Calculated properties

Task: estimate the DFT-HSE06 result for Sn2PbBr6 in R-3, rhombohedral.
Answer: computed least direct gap 2.90 eV

Q: What does DFT-HSE06 give for RaGa2Cl8 in I-4?
A: The computed least direct gap is 5.60 eV.

Q: What does DFT-HSE06 give for BiOF in Pbcm, orthorhombic?
A: The computed least direct gap is 4.36 eV and the density is 8.99 g/cm³.
As measured, BiOF (E0_1 type, P4/nmm) has a density of 9.1 g/cm³. As measured, BiOF (P4/nmm) has a band gap of 3.6 eV (approximate value).

Task: estimate the r2SCAN+rVV10 result for Rb2Cr3Mo3S6 in P-6.
Answer: computed least direct gap 0.71 eV

Task: estimate the r2SCAN+U result for Fe2BaO4 in P-31m, trigonal.
Answer: computed least direct gap 3.64 eV

Q: What does PBE0 give for MgMnH2F6 in P4/mnc, tetragonal?
A: The computed least direct gap is 6.36 eV and the density is 2.66 g/cm³.

Task: estimate the DFT-HSE06 result for LiGeBO3 in P-1.
Answer: computed least direct gap 4.30 eV

Q: What does HSEsol give for CuBiTeBr2 in P-3m1, trigonal?
A: The computed least direct gap is 1.55 eV, the computed band gap with spin-orbit coupling is 0.72 eV, the density is 6.17 g/cm³ and the energy above competing phases is 35 meV/atom.

Task: estimate the DFT-HSE06 result for colquiriite AlCaLiF6.
Answer: computed least direct gap 10.26 eV
When AlCaLiF6 (P-31c) is measured, the band gap is 12.65 eV (Li2ZrF6 type).

Task: estimate the DFT-HSE06 result for ZnCdLa4O6S2 in I-4m2, tetragonal.
Answer: computed least direct gap 2.63 eV

Q: What does DFT-HSE06 give for Al2Se3 in Pnma, orthorhombic?
A: The computed least direct gap is 2.28 eV.
As measured, Al2Se3 (defect wurtzite, P63mc) has a band gap of 3.1 eV (300 K).

Task: estimate the DFT-HSE06 result for LiMnAs in P4/nmm.
Answer: computed least direct gap 1.94 eV